Si-terminated CoSi2(111) with one Si atom in the surface plane replaced by Pd; rev-vdW-DF2; height of Pd above the clean surface's top atoms: 0.24 Å; displacement of Pd from the lattice site: 0.24 Å; distance from Pd to the nearest Co: 2.42 Å; distance from Pd to the nearest Si: 2.75 Å; Bader charge of Pd: -0.21 e; largest displacement of a host atom: 0.07 Å